DFT (r2SCAN) predicts that BiHgSb (space group P3m1) has a bulk elastic modulus of 20 GPa.

DFT (r2SCAN) gives Sn5Te6 (space group R-3m) a mean atomic volume of 32.7 A^3/atom.